## InGa2AlP4 (C2)
r²SCAN+D3(BJ) results
remark: doubtful: it includes the strain energy of another functional's geometry
ΔH_mix relative to In₃AlP₄ (I4̄2m) and Ga₃AlP₄ (I4̄2m): 10.84 meV atom⁻¹